According to r²SCAN with semicore states, the 96 O atoms in low-density amorphous structure of InGaZnO4 at 4.75 grams per cubic centimetre (quenched sample no. 7, free of defects) (remark: such values missed their lab check; a learned potential made the glass) has a mean size of the quadrupole coupling C_Q of ¹⁷O (over all) of 4.19 MHz, a mean size of the quadrupole coupling C_Q of ¹⁷O (over the 66 bonded to 3 metals) of 4.78 MHz and a mean size of the quadrupole coupling C_Q of ¹⁷O (over the 30 bonded to 4 metals) of 2.90 MHz.